DFT results

compound & symmetry & case & functional & remark & result & lab value \\
\hline
HfV4C5 & R-3m & - & DFT (r2SCAN) & - & density 7.647 g/cm³; mean distance to the nearest neighbour 2.105 Å; lattice constant a 3.013 Å; lattice constant c 36.66 Å; mean distance from the V site to its 6 nearest neighbours 2.100 Å & - \\
ZrNAt & Pmmn & - & r²SCAN+D3(BJ) & - & density 6.890 g/cm³; mean distance to the nearest neighbour 2.451 Å; lattice constant a 3.799 Å; lattice constant b 4.110 Å; lattice constant c 9.732 Å; mean distance from the Zr site to its 4 nearest neighbours 2.160 Å & - \\
C2H6Cl2SO & P2_1 & - & HSE06+D3 & - & density 1.533 g/cm³; mean distance to the nearest neighbour 1.317 Å; lattice constant a 5.709 Å; lattice constant b 7.300 Å; lattice constant c 7.902 Å; β of the conventional cell 101.3 ° & - \\
CsLiInBi & R3m & - & DFT (PBEsol) & - & density 5.335 g/cm³; mean distance to the nearest neighbour 3.137 Å; lattice constant a 4.820 Å; lattice constant c 21.51 Å; mean distance from the Li site to its 6 nearest neighbours 2.928 Å & - \\
Pb2Cd6Se7S & Cm & - & hybrid DFT (HSE06) & - & density 7.037 g/cm³; mean distance to the nearest neighbour 2.725 Å; lattice constant a 14.20 Å; lattice constant b 8.208 Å; lattice constant c 8.358 Å; β of the conventional cell 125.8 ° & - \\
cubic perovskite TlNiF3 & - & - & DFT (r2SCAN) & not the ground state & density 7.780 g/cm³; mean distance to the nearest neighbour 2.213 Å; lattice constant a 4.088 Å; mean distance from the Ni site to its 6 nearest neighbours 2.044 Å & a = 4.1 Å (cubic perovskite, after heat treatment under high pressure) \\
CsBrF2 & R-3m & - & DFT (r2SCAN) & - & density 3.363 g/cm³; mean distance to the nearest neighbour 2.235 Å; lattice constant a 4.967 Å; lattice constant c 17.39 Å; mean distance from the Br site to its 2 nearest neighbours 1.976 Å & - \\
W2Ga3 & P-1 & - & DFT (r2SCAN) & - & density 12.65 g/cm³; mean distance to the nearest neighbour 2.627 Å; lattice constant a 3.561 Å; lattice constant b 4.914 Å; lattice constant c 4.990 Å; mean distance from the W site to its 9 nearest neighbours 2.724 Å & - \\
VSnPtSe6 & Cm & spins alternating (010) planes & rVV10 & - & density 6.600 g/cm³; mean distance to the nearest neighbour 2.576 Å & - \\
Cu2SbSn & Cmmm & - & DFT (r2SCAN) & - & density 8.107 g/cm³; mean distance to the nearest neighbour 2.926 Å; lattice constant a 6.344 Å; lattice constant b 7.587 Å; lattice constant c 3.128 Å; mean distance from the Sb site to its 12 nearest neighbours 3.001 Å & - \\
Ag8Ga & I4/mmm & - & DFT (r2SCAN) & - & density 10.05 g/cm³; mean distance to the nearest neighbour 2.851 Å; lattice constant a 8.613 Å; lattice constant c 4.156 Å; mean distance from the Ag site to its 12 nearest neighbours 2.896 Å & - \\
C25H23NSe & C2 & - & rVV10 & - & density 1.470 g/cm³; mean distance to the nearest neighbour 1.157 Å; lattice constant a 17.96 Å; lattice constant b 7.045 Å; lattice constant c 17.22 Å; β of the conventional cell 120.3 ° & - \\
CsRbNiF5 & Imm2 & - & hybrid DFT (HSE06) & - & density 3.671 g/cm³; mean distance to the nearest neighbour 2.122 Å; lattice constant a 6.232 Å; lattice constant b 6.435 Å; lattice constant c 8.392 Å; mean distance from the F site to its first shell of neighbours 1.812 Å & - \\
Ca2PbCl6 & P-31c & - & HSE06+D3 & - & density 3.103 g/cm³; mean distance to the nearest neighbour 2.771 Å; lattice constant a 7.259 Å; lattice constant c 11.73 Å & - \\
Pt2PdMn3 & P3m1 & (11-20)-layered antiferromagnetic order & DFT (PBEsol) & - & density 13.25 g/cm³; mean distance to the nearest neighbour 2.533 Å & - \\
Cd2BiPO6 & Cmc2_1 & - & hybrid DFT (HSE06) & - & density 6.868 g/cm³; mean distance to the nearest neighbour 1.880 Å; lattice constant a 8.599 Å; lattice constant b 11.39 Å; lattice constant c 5.539 Å; mean distance from the Cd site to its 7 nearest neighbours 2.471 Å & - \\